hexagonal CrC2 (P6/mmm) by r²SCAN+SOC (remark: not the ground state) → net spin moment 0.80 Bohr magnetons per atom